| compound | space group | functional | result | lab value |
|---|---|---|---|---|
| BiNa2K | Fm-3m, cubic | r2SCAN+rVV10 | volumetric mass density 4.10 g/cm^3; cohesion energy 1.96 eV/atom | - |
| PdMnLa2O6 | P2_1/c, monoclinic | r²SCAN | volumetric mass density 7.09 g/cm^3; formation energy ΔE_cp relative to the most competing phases 51 meV per atom; cohesion energy 5.82 eV/atom | - |
| wurtzite ZnO | P63mc | r²SCAN | volumetric mass density 5.72 g/cm^3; formation energy ΔE_cp relative to the most competing phases -971 meV per atom; cohesion energy 3.79 eV/atom | density 5.68 g/cm³ (hexagonal (6mm), single crystal), cohesive energy 3.76 eV per atom (wurtzite) |
| cubic NbSrO3 | - | r²SCAN | volumetric mass density 5.76 g/cm^3; formation energy ΔE_cp relative to the most competing phases 4 meV per atom; cohesion energy 6.44 eV/atom; DOS(E_F) 0.24 per eV per atom | - |
| tetragonal TiBaO3 | - | r²SCAN | volumetric mass density 5.97 g/cm^3; formation energy ΔE_cp relative to the most competing phases -39 meV per atom; cohesion energy 6.46 eV/atom | density 6.02 g/cm³ (tetragonal, calculated from crystal structure) |
| beta-Sn | I4_1/amd, tetragonal | r²SCAN | volumetric mass density 7.15 g/cm^3; formation energy ΔE_cp relative to the most competing phases 126 meV per atom; cohesion energy 3.13 eV/atom; DOS(E_F) 0.44 per eV per atom | density 7.3 g/cm³ (white tin (β, body-centred tetragonal)), cohesive energy 302.1 kJ/mol (β, atomisation enthalpy at 298 K) |
| MgO | - | r²SCAN | volumetric mass density 3.60 g/cm^3; formation energy ΔE_cp relative to the most competing phases -1570 meV per atom; cohesion energy 5.25 eV/atom | density 3.58 g/cm³ (magnesia), cohesive energy 5.165 eV per atom (rocksalt (B1)) |
| Zn2MgO3 | R3m, rhombohedral | r²SCAN | volumetric mass density 4.76 g/cm^3; formation energy ΔE_cp relative to the most competing phases 40 meV per atom; cohesion energy 4.24 eV/atom | - |
| BiPb3 | Pm-3m, cubic | r²SCAN | volumetric mass density 10.95 g/cm^3; formation energy ΔE_cp relative to the most competing phases 30 meV per atom; cohesion energy 2.65 eV/atom; DOS(E_F) 0.52 per eV per atom | - |